Simulation summary

Q: What does r2SCAN meta-GGA give for Ga4Hf2Y [I4/mmm]?
A: The real permittivity ε′ at 633 nm is 4.3 and the ε″(633 nm) is 13.

Task: estimate the r2SCAN meta-GGA result for NiCuSn2 [Pmma].
Answer: real permittivity ε′ at 633 nm -9.7 and ε″(633 nm) 17

Q: What does r2SCAN meta-GGA give for HfP4ScY2 [P2/m]?
A: The real permittivity ε′ at 633 nm is 9.2 and the ε″(633 nm) is 8.1.

Q: What does r2SCAN meta-GGA give for Fe3ScTa2 [P4/mmm]?
A: The real permittivity ε′ at 633 nm is 8.0 and the ε″(633 nm) is 23.

Task: estimate the r2SCAN meta-GGA result for NbPdTi2 [P4/mmm].
Answer: real permittivity ε′ at 633 nm -9.3 and ε″(633 nm) 25

Q: What does r2SCAN meta-GGA give for γ-TiH [P42/mmc]?
A: The real permittivity ε′ at 633 nm is 3.9 and the ε″(633 nm) is 18.

Task: estimate the r2SCAN meta-GGA result for Rh3Sc2Zr [Cmmm].
Answer: real permittivity ε′ at 633 nm -3.0 and ε″(633 nm) 12

Task: estimate the r2SCAN meta-GGA result for B2InMg2Rh5 [P4/mbm].
Answer: real permittivity ε′ at 633 nm 1.9 and ε″(633 nm) 18

Task: estimate the r2SCAN meta-GGA result for HfMoRhTi [F-43m].
Answer: real permittivity ε′ at 633 nm 2.7 and ε″(633 nm) 25

Q: What does r2SCAN+rVV10 give for GaPSnSr2 [P2_1/m]?
A: The real permittivity ε′ at 633 nm is 7.3 and the ε″(633 nm) is 10.

Q: What does r2SCAN meta-GGA give for NbV8Mo3 [P3m1]?
A: The real permittivity ε′ at 633 nm is 6.8 and the ε″(633 nm) is 38.

Q: What does r2SCAN meta-GGA give for B2CU [Pmma]?
A: The real permittivity ε′ at 633 nm is 4.5 and the ε″(633 nm) is 18.

Task: estimate the r2SCAN meta-GGA result for Pt2Sc [Pnma].
Answer: real permittivity ε′ at 633 nm 0.74 and ε″(633 nm) 22

Task: estimate the r2SCAN meta-GGA result for Sr2Mg6Ge3 [P-62m].
Answer: real permittivity ε′ at 633 nm 9.0 and ε″(633 nm) 16

Q: What does r2SCAN meta-GGA give for BCo3YZn [P6/mmm]?
A: The real permittivity ε′ at 633 nm is -3.1 and the ε″(633 nm) is 18.

Q: What does r2SCAN+rVV10 give for AgLa2Se [Cmcm]?
A: The real permittivity ε′ at 633 nm is -2.2 and the ε″(633 nm) is 6.5.

Q: What does r2SCAN meta-GGA give for W3Mo [Cmmm]?
A: The real permittivity ε′ at 633 nm is 6.2 and the ε″(633 nm) is 28.

Task: estimate the r2SCAN meta-GGA result for CaPt2Sn [P6_3/mmc].
Answer: real permittivity ε′ at 633 nm -4.7 and ε″(633 nm) 11

Q: What does r2SCAN meta-GGA give for CrPTi [P-62m]?
A: The real permittivity ε′ at 633 nm is 4.9 and the ε″(633 nm) is 32.

Q: What does r2SCAN meta-GGA give for Al11PtSr [C2/m]?
A: The real permittivity ε′ at 633 nm is -25 and the ε″(633 nm) is 30.

Q: What does r2SCAN meta-GGA give for Pu2C3-type dithorium tricarbide?
A: The real permittivity ε′ at 633 nm is 5.5 and the ε″(633 nm) is 15.

Task: estimate the r2SCAN meta-GGA result for AuPt3 [Pm-3m].
Answer: real permittivity ε′ at 633 nm -18 and ε″(633 nm) 20

Task: estimate the r2SCAN meta-GGA result for LiCa2Pd3 [R-3m].
Answer: real permittivity ε′ at 633 nm -3.3 and ε″(633 nm) 12

Q: What does r2SCAN meta-GGA give for GeInRh2Sr [P4/nmm]?
A: The real permittivity ε′ at 633 nm is -6.5 and the ε″(633 nm) is 16.